Simulation summary

MgZnCd8Se10 [Pm]; PBE; D_calc: 5.114 g cm⁻³; average nearest-neighbor distance: 2.633 Å; lattice constant a: 7.512 Å; lattice parameter b: 4.340 Å; c: 17.89 Å; β (conventional cell): 98.05 deg
In3AlO6 [Cm]; PBEsol; D_calc: 6.098 g cm⁻³; average nearest-neighbor distance: 1.966 Å; lattice constant a: 12.87 Å; lattice parameter b: 3.302 Å; c: 6.025 Å; β (conventional cell): 96.26 deg
Cu4Zn2ZrGeS8 [Amm2]; PBEsol; D_calc: 4.426 g cm⁻³; average nearest-neighbor distance: 2.287 Å; lattice constant a: 7.565 Å; lattice parameter b: 7.563 Å; c: 10.56 Å; mean nearest-neighbour (NN) distance of zirconium for a coordination number of 4: 2.411 Å
Zr2TiSnN4Cl4 [Fmm2]; PBE+D3(BJ); D_calc: 3.987 g cm⁻³; average nearest-neighbor distance: 2.201 Å; lattice constant a: 6.983 Å; lattice parameter b: 8.097 Å; c: 16.11 Å; mean nearest-neighbour (NN) distance of titanium for a coordination number of 4: 2.003 Å
Al4As3P [P-43m]; LDA; D_calc: 3.466 g cm⁻³; average nearest-neighbor distance: 2.398 Å; lattice constant a: 5.585 Å; mean nearest-neighbour (NN) distance of phosphorus for a coordination number of 4: 2.377 Å; mean nearest-neighbour (NN) distance of arsenic for a coordination number of 4: 2.433 Å
lonsdaleite-type Sn; PBE; D_calc: 5.363 g cm⁻³; average nearest-neighbor distance: 2.876 Å; lattice constant a: 4.692 Å; c: 7.712 Å; mean nearest-neighbour (NN) distance of tin for a coordination number of 4: 2.880 Å [measured: Sn (β (white), I41/amd): density 7290 kg/m³ (293 K)]
Pt3CoSi4 [Cmc2_1]; PBEsol; D_calc: 11.20 g cm⁻³; average nearest-neighbor distance: 2.340 Å; lattice constant a: 7.064 Å; lattice parameter b: 11.77 Å; c: 5.395 Å; mean nearest-neighbour (NN) distance of cobalt for a coordination number of 10: 2.568 Å
Cd6Te5Se [Cm]; PBEsol; D_calc: 5.802 g cm⁻³; average nearest-neighbor distance: 2.753 Å; lattice constant a: 16.82 Å; lattice parameter b: 4.544 Å; c: 10.82 Å; β (conventional cell): 105.6 deg
ZrPtSiGe [Pmm2]; LDA; D_calc: 9.774 g cm⁻³; average nearest-neighbor distance: 2.564 Å; lattice constant a: 3.680 Å; lattice parameter b: 7.314 Å; c: 4.886 Å; mean nearest-neighbour (NN) distance of silicon for a coordination number of 8: 2.656 Å
Pt2ZnHgSi4 [P-3m1]; LDA; D_calc: 9.301 g cm⁻³; average nearest-neighbor distance: 2.484 Å; lattice constant a: 3.907 Å; c: 10.38 Å; mean nearest-neighbour (NN) distance of zinc for a coordination number of 8: 2.627 Å; mean nearest-neighbour (NN) distance of mercury for a coordination number of 8: 2.849 Å
GaAlO3 [R32]; PBEsol; D_calc: 5.254 g cm⁻³; average nearest-neighbor distance: 1.897 Å; lattice constant a: 4.894 Å; c: 13.23 Å; mean nearest-neighbour (NN) distance of gallium for a coordination number of 6: 1.999 Å
CsRbSnCl6 [F-43m]; PBEsol; D_calc: 3.403 g cm⁻³; average nearest-neighbor distance: 2.709 Å; lattice constant a: 10.24 Å; mean nearest-neighbour (NN) distance of cesium for a coordination number of 12: 3.621 Å; mean nearest-neighbour (NN) distance of rubidium for a coordination number of 12: 3.621 Å
rhombohedral K2Sn2O3 [R-3m]; PBE; D_calc: 3.841 g cm⁻³; average nearest-neighbor distance: 2.345 Å; lattice constant a: 6.141 Å; c: 14.44 Å; mean nearest-neighbour (NN) distance of potassium for a coordination number of 6: 3.030 Å [measured: density 3.98 g/cm³ (rhombohedral), a = 6.001, c = 14.327 Å (rhombohedral, X-ray diffraction)]
InGaO3 [R3c]; PBE; D_calc: 6.705 g cm⁻³; average nearest-neighbor distance: 2.001 Å; lattice constant a: 5.330 Å; c: 14.04 Å; mean nearest-neighbour (NN) distance of indium for a coordination number of 6: 2.206 Å; mean nearest-neighbour (NN) distance of gallium for a coordination number of 6: 2.057 Å
CdZn2O3 [R3]; PBEsol; D_calc: 6.162 g cm⁻³; average nearest-neighbor distance: 1.998 Å; lattice constant a: 5.785 Å; c: 16.25 Å; mean nearest-neighbour (NN) distance of cadmium for a coordination number of 4: 2.162 Å
SnGeSi2O8 [P1]; PBEsol; D_calc: 3.364 g cm⁻³; average nearest-neighbor distance: 1.683 Å; lattice constant a: 5.037 Å; lattice parameter b: 5.038 Å; c: 7.305 Å; mean nearest-neighbour (NN) distance of germanium for a coordination number of 4: 1.752 Å
Pt2Pd3 [C2/m]; PBEsol; D_calc: 16.05 g cm⁻³; average nearest-neighbor distance: 2.737 Å; lattice constant a: 8.667 Å; lattice parameter b: 3.887 Å; c: 6.134 Å; β (conventional cell): 134.7 deg
Pb3SiSn4 [Cm]; PBEsol; D_calc: 6.661 g cm⁻³; average nearest-neighbor distance: 2.767 Å; lattice constant a: 15.37 Å; lattice parameter b: 4.623 Å; c: 8.007 Å; β (conventional cell): 99.84 deg
spinel Y2CdSe4; r2SCAN; D_calc: 4.983 g cm⁻³; average nearest-neighbor distance: 2.726 Å; lattice constant a: 11.73 Å; mean nearest-neighbour (NN) distance of cadmium for a coordination number of 4: 2.673 Å [measured: a = 11.65 Å (spinel)]
HfHgO3 [R32]; PBEsol; D_calc: 9.577 g cm⁻³; average nearest-neighbor distance: 2.085 Å; lattice constant a: 5.794 Å; c: 15.28 Å; mean nearest-neighbour (NN) distance of mercury for a coordination number of 3: 2.191 Å
W4Sn3MoS16 [P-6m2]; PBE+D3(BJ); D_calc: 6.142 g cm⁻³; average nearest-neighbor distance: 2.451 Å; lattice constant a: 6.656 Å; c: 11.98 Å; mean nearest-neighbour (NN) distance of molybdenum for a coordination number of 6: 2.389 Å; mean nearest-neighbour (NN) distance of tin for a coordination number of 6: 2.559 Å
Sn2GeC3N8 [Pm]; PBE; D_calc: 5.302 g cm⁻³; average nearest-neighbor distance: 1.600 Å; lattice constant a: 7.150 Å; lattice parameter b: 2.922 Å; c: 7.727 Å; β (conventional cell): 117.3 deg
YInGa3Al3N8 [Pm]; PBEsol; D_calc: 5.141 g cm⁻³; average nearest-neighbor distance: 1.942 Å; lattice constant a: 7.749 Å; lattice parameter b: 3.257 Å; c: 7.764 Å; β (conventional cell): 92.94 deg
SnSiGe2S8 [C2]; PBE; D_calc: 2.949 g cm⁻³; average nearest-neighbor distance: 2.220 Å; lattice constant a: 8.549 Å; lattice parameter b: 8.503 Å; c: 8.497 Å; β (conventional cell): 90.40 deg